DFT results

We ran rev-vdW-DF2 on the band of the O-H stretch of OH bonded to Si (one mode per cell) at the reacting site before the step O-Ru(C5H5)(CO)2* + H2O → O-Ru(OH)(CO)2* + CpH (earlier: RuCpEt(CO)2 binds at O-H and loses Et as C2H6) on low-cristobalite SiO2(101) (single-silanol coverage: 4.9 nm⁻²) (computational cell 1.6 nm² in area) and found that its average length of the bonds undergoing the stretching vibration is 0.974 Å.
We ran DFT-r2SCAN on substitutional Cd on the In site (Cd_{In}) in bixbyite In2O3 (Ia-3) (In site, CN = 6 (O), d_avg = 2.19 Å, M = 1 μB (q = 0), 0 μB (q = -1)) (remark: the host also self-traps holes; from an extrapolated curve; such barriers missed their lab check, and real ones can be far lower) and found that its classical hole capture barrier at charge -1 from the configuration coordinate diagram is 0.01 eV and its hole capture barrier from Marcus theory (initial charge state -1) is 0.00 eV.
We ran DFT-r2SCAN on substitutional Cl on the O site (Cl_{O}) in baddeleyite (ZrO2) (charge state +3, at the O site coordinated by 3 Zr at 2.05–2.16 Å) (remark: such values missed their lab check; metastable, as the same atoms form a lower defect) and found that its initial-state chemical shift of the oxygen 1s binding energy for one atom 2.1 Å from the centre of the defect, referenced to the perfect lattice is 2.58 eV, its initial-state chemical shift of the oxygen 1s binding energy for one atom 2.3 Å from the centre of the defect, referenced to the perfect lattice is 1.44 eV, its O 1s core-electron binding energy shift ΔCEBE referenced to defect-free bulk (initial-state model, mean of 2 atoms at a distance of 2.7 Å from the defect centre) is 0.83 eV, its initial-state chemical shift of the oxygen 1s binding energy for one atom 2.8 Å from the centre of the defect, referenced to the perfect lattice is 0.55 eV, its oxygen 1s initial-state core-level shift (CLS) in binding energy with respect to the pristine crystal, for the one atom with the lower value among 2 inequivalent types 2.9 Å from the center of the defect is 0.55 eV and its initial-state O 1s core-level binding energy shift relative to the pristine crystal for an atom 2.9 Å from the defect center (higher value of 2 inequivalent site types at that distance) is 0.65 eV.
We ran HSE06 ΔSCF on r2SCAN geometries on an O atom (neighbours In at 2.15 Å (which has 6 O), In at 2.16 Å (5 O), In at 2.18 Å (6 O), In at 2.31 Å (5 O); 2.44 Å from the defect) at an O vacancy holding one H (charge +1; as H on metal; the missing O was bonded to 4 In; nearest metals In at 2.1 Å, In at 2.2 Å, In at 2.2 Å, In at 2.4 Å and In at 3.8 Å) in amorphous In-Zn mixed oxide with a molar In-to-Zn ratio of 5:1 (remark: not checked against measurements; a learned potential made the glass; includes a lasting rearrangement of the glass; without the cell's charged background, about 0.2 eV higher per unit of positive charge) and found that its EB(O 1s) − ⟨EB(O 1s, defect-free film)⟩ is 0.41 eV.
When a Ga atom (neighbours O at 1.89, 1.93, 2.02 and 2.05 Å; H at 1.56 Å; nearest metal Ga at 3.01 Å; 1.56 Å from the defect) at interstitial H (charge -1; as H on metal; nearest metals Ga at 1.6 Å, Zn at 2.7 Å, Ga at 3.1 Å, Ga at 3.2 Å and Zn at 3.3 Å) in amorphous In-Ga-Zn oxide (In:Ga:Zn = 1:4:1) is calculated with r2SCAN ΔSCF (remark: not checked against measurements; a learned potential made the glass; usually not the lowest form at this charge; without the cell's charged background, about 0.2 eV higher per unit of positive charge), the EB(Ga 2p) − ⟨EB(Ga 2p, defect-free film)⟩ is -0.74 eV.
We ran DFT-HSE06 on the vacancy-Be pair (Vac_{N}–Be_{B}) in h-BN (P63/mmc) (at the measured lattice, charge -1, spin 1/2, about C2v symmetry, nucleus: B with 3 N at 1.43 to 1.44 Å, 2.47 Å from the atom with the most spin) (remark: in a test radical the isotropic part was over 25% off the all-electron value) and found that its isotropic ¹¹B hyperfine coupling constant is 4.39 MHz and its dipolar hyperfine coupling T of ¹¹B (A∥ = a_iso + 2T) is 3.43 MHz.
When the In-Ga pair (In_{Si}–Ga_{Si}) in Si-I (total spin moment of 0 μB in the 0 charge state and 1 μB in the -1 charge state) is calculated with DFT-r2SCAN (remark: such values missed their lab check), the emission FWHM at 0 K for electron capture in charge state 0 is 0.14 eV and the PL FWHM (0 K, hole capture, initial charge -1) is 0.11 eV.
We ran r2SCAN on HSE06 geometries on the W-Sn pair (W_{Hf}–Sn_{Hf}) in monoclinic HfO2 (charge -1, spin 1/2, about C1 symmetry, nucleus: O with 3 Hf at 2.12 to 2.19 Å and 1 Sn at 2.33 Å, 5.57 Å from the atom with the most spin) (remark: this charge is never the stable one; may be spin-contaminated) and found that its oxygen-17 quadrupole coupling constant (QCC) is -0.76 MHz and its Voronoi spin population of the atom is -0.080 electrons.
When the etch step *AlF2 + HF(g) → *AlF2-F + H (on 1 O), where F is shared with Al (HF splitting its H-F bond; once the site has reacted with 2 HF) on bare α-Al2O3(1-102) (1.22 nm² cell) is calculated with rev-vdW-DF2//r2SCAN+rVV10 (remark: not checked against measurements), the reactant adsorption energy (negative if bound) is -0.86 eV, the energy of the product state with respect to the non-interacting reactants is -1.83 eV and the ΔE of the same dissociation, separated reactants to lowest-energy product found, bonding not necessarily as in the equation is -2.05 eV.
We ran r2SCAN+rVV10//rev-vdW-DF2 on the reaction MoO2(acac)2* → MoO2(CH3C(O)CHC(CH2)O)(acac)* + H* on Mo(321) precovered with 5.4 CH3 per nm² (1.67 nm² cell, acac: acetylacetonate) (remark: the same calculation in rev-vdW-DF2 missed its lab check on clean surfaces' barriers; a stray imaginary mode, so a lower structure may lie near; the layer rearranges into a higher form than its reference, and a lower one may exist; the search may have missed a lower arrangement of the layer) and found that its transition-state energy referenced to the vapor-phase reactant is -4.81 eV.
When a bilayer of HfSSe (Se-Hf-S from the bottom) on GaSe in AbbA AbC stacking (stacking listed bottom to top, anions in uppercase, layers strained to a common in-plane lattice constant) is calculated with rev-vdW-DF2 (remark: not checked against measurements), the change in electrostatic potential from the bottom vacuum to the top vacuum is -67.3 mV.
We ran DFT-r2SCAN on HfB2 (P6/mmm) (AlB2-type, (10-10)[-12-10] shear, other stress components relaxed) and found that its shear-induced dilatation at 1.4% shear strain is 0.0 %, its shear-induced dilatation at 3.5% shear strain is 0.1 %, its shear-induced dilatation at 7% shear strain is 0.4 %, its shear-induced dilatation at 10.5% shear strain is 0.9 %, its shear-induced dilatation at 14% shear strain is 1.6 % and its shear-induced dilatation at 17.5% shear strain is 2.6 %.